formula, space group, system, method, remark, result
CH3CO_ads on molybdenum (111), -, -, rev-vdW-DF2, this method missed its lab check, "formation energy referenced to gas-phase CH4, H2O and H2 1.12 eV"
gas-phase ion-pair formation e⁻ + iPrCp → C5H4⁻ (SMILES [C]1C=CC=C1) + iPr⁺ + e⁻, -, parent molecule: isopropylcyclopentadienyl radical, B2GP-PLYP-D3(BJ)//ωB97X-D3(BJ), not checked against measurements, "E_th (thermochemical, 0 K) 9.87 eV"
P21/c monoclinic phase of HfO2 with Ca dopants at 3.12% of cation sites and charge-neutralizing O vacancies at 1.56% of sites, -, "clamped to the polar phase's (111) plane at -2% biaxial strain, in its own lowest orientation, one quasi-random Hf31CaO63 cell", r2SCAN+rVV10, the monoclinic phase is strongly distorted, density ρ 9.982 g/cm3; effective polar phonon frequency 307 cm⁻¹
gas-phase ion-pair formation e⁻ + GaMe2(CH2Ph) → GaMe2⁺ + CH2Ph⁻ + e⁻, -, -, ωB97M-V//ωB97X-D3(BJ), not checked against measurements, "E_th (thermochemical, 0 K) 7.76 eV"
bixbyite In2O3, Ia-3, "C on O's site next to W on In's site, charge +3, C1 symmetry", PBEsol at r2SCAN's lattice, -, d(C–O) at the defect 1.499 Å
low-density a-InGaZnO4 model with ρ = 5.53 g·cm⁻³, -, "O atom (bonded to 1 Ga and 2 Zn; 3.68 Å from the defect) at interstitial H (charge -1; as a hydroxyl; nearest metals Ga at 2.3 Å, Zn at 2.4 Å, Zn at 2.7 Å, Ga at 2.8 Å and In at 2.9 Å)", HSE06 on r2SCAN geometries, "such values missed their lab check; a learned potential made the glass; metals trap two of the electrons, and in HSE06 such forms are almost never as stable as charge +1", ¹⁷O NMR quadrupolar coupling parameter C_Q 5.72 MHz
gas-phase reaction V(SMe)4 → V(SMe)3 + SMe, -, -, PBE0-D3(BJ), not checked against measurements, "bond dissociation energy at 298 K (as an enthalpy) 247.6 kJ/mol; reaction entropy ΔS_r (298 K, 1 bar) 170 J/(mol K)"
Ti2PbC, P63/mmc, r2SCAN structure, DFT-HSE06, -, average Fermi velocity 6.35 ×10⁵ m/s
gas-phase reaction HfCpCl3 + SiH(OSiH3)3 → Hf(Si(OSiH3)3)CpCl2 + HCl, -, second reactant: a molecular model of a hydride; surface modeled: silica, PW6B95-D3(BJ)//ωB97X-D3(BJ), not checked against measurements, enthalpy of reaction at 298 K 185.8 kJ/mol
"thermal ALD of ruthenium on Ru(0001) with [RuCl2(CO)3]2 as the precursor, followed by O2 and then H2", -, "doses: 10 Pa for 2 s then 100 Pa for 10 s then 100 Pa for 10 s, with 5 s purges", a mean-field microkinetic model on r2SCAN+rVV10//rev-vdW-DF2 (worse than guessing on published processes), "this model missed its lab check; the model has no sink for the precursor's carbon, so any that stays limits growth", "ALD window lower temperature limit, 50–400 °C scan 200 °C"
the aqueous oxidation of the Ge-Ge bond of Ge(GeH3)(OH)2-GeH3 (a cluster model of germanium) by ClO⁻, -, "3 further explicit waters, etchant at 1 mol/L, multistep oxidation", r2SCAN-D4/SMD//B3LYP-D4, this method missed its lab check; the change with temperature is unreliable; ωB97M-V's barriers for Ge and SiGe are far above those from measured etch rates, decadic logarithm of the Eyring–Polanyi rate per bond in s⁻¹ at 80 °C with etchant at 1 mol dm⁻³ 5.1
hafnium orthosilicate (HfSiO4), I4_1/amd, "P dopant on a Si site, in its lowest form at each charge", DD-r2SCAN, not checked against measurements, "P_min (q = +1, E_F at VBM), lowest principal value of the elastic dipole tensor P_ij (P > 0 for expansion) -6.0 eV; median eigenvalue of P_ij for q = +1 and E_F = E_v (positive = lattice expansion) -1.8 eV; elastic dipole tensor, max. principal value (q = +1, E_F at VBM, > 0 for expansion) -1.8 eV"